Computed values

At the DFT (r2SCAN) level, DyFeC2 [Amm2] shows an incompressibility of 154 GPa.
At the DFT (r2SCAN) level, Ba2Ru2O7 [Ima2] shows an incompressibility of 139 GPa.
According to DFT (r2SCAN), BaRbI3 [R-3] has an incompressibility of 10 GPa.
At the DFT (r2SCAN) level, ZnTa4B [P4/mcc] shows an incompressibility of 215 GPa.
According to DFT (r2SCAN), Ti4MgN5 [Immm] has an incompressibility of 268 GPa.
At the DFT (r2SCAN) level, Th2MnN3 [Immm] shows an incompressibility of 203 GPa.
At the DFT (r2SCAN) level, Ni12BaSi6 [R-3m] shows an incompressibility of 113 GPa.
At the DFT (r2SCAN) level, Ga2Ni3Mg [P6_3/mmc] shows an incompressibility of 132 GPa.